Computed values

compound & symmetry & functional & remark & result \\
\hline
HfTiCN & P2/m & HISS & - & volume 10.8 Å³/atom \\
Nb2V4N3 & C2 & r2SCAN & without LO-TO splitting & highest zone-center phonon 706 cm-1 \\